Computed values

crystal	space group	theory	Curie temperature [K]	spin wave stiffness [meV Å²]	exchange stiffness [pJ/m]
BaCu4O4	P4/nbm	r²SCAN	168	209	1.3